{"compound": "silicon (001) (clean, 2x1 reconstruction)", "system": "band of the scissor of SiH2 bonded to two Si (one mode per cell) at the reacting site after the step SiH2(g) → SiH2* (at the two atoms of one dimer (bare Si and bare Si)), cell covering 2.4 square nanometres", "method": "rev-vdW-DF2", "remark": "the product may have lower forms", "harmonic vibrational wavenumber ν̃ [cm-1]": 850}
{"compound": "Si3N4 (amorphous, surface NH2: 4.3 nm⁻², surface NH: 4.3 nm⁻²)", "system": "band of the Si-N stretch of NH2 bonded to Si (mixed with the motion of the slab's own bonds; wag of NH2 bonded to Si; 6 modes per cell), cell covering 1.2 square nanometres", "method": "r²SCAN+rVV10", "remark": "such values missed their lab check in r2SCAN+rVV10; one small patch, and a learned potential made the glass", "mean harmonic wavenumber weighted by IR intensity [cm-1]": 805, "harmonic wavenumber ν̃ of the deuterated analogue (D instead of H) [cm-1]": 743}
{"compound": "α-cristobalite SiO2(101) surface with 4.9 single silanol groups per nm²", "system": "band of the C-C stretch of CH2 bonded to C and Si (mixed with the rock of CH3 bonded to C; C-C stretch of CH3 bonded to C; the lower in wavenumber of 2 such; one mode per cell) at the reacting site after the step O-H* + Si(nPr)(OMe)3 → O-Si(nPr)(OMe)2* + MeOH, cell covering 1.6 square nanometres", "method": "r²SCAN+rVV10", "remark": "such values missed their lab check in r2SCAN+rVV10; the product may have lower forms", "harmonic vibrational wavenumber ν̃ [cm-1]": 891}
{"compound": "monoclinic HfO2", "space_group": "P21/c", "system": "Al on Hf's site next to Si on Hf's site, charge -1, C1 symmetry, local vibrational mode: the highest of 3", "method": "HSE06 at r²SCAN's lattice", "remark": "its lab check passed, but had no case like this", "ω_harm [cm-1]": 907}
{"compound": "otherwise H-covered Ge(110)", "system": "band of the antisymmetric deformation of GeH3 bonded to Ge (2 modes per cell) at the reacting site before the step GeH3* → GeH* + H2(g) (at two bonded surface atoms (Ge-GeH3 and Ge-H)), 1.4 nm² cell", "method": "rev-vdW-DF2", "mean harmonic wavenumber weighted by IR intensity [cm-1]": 841}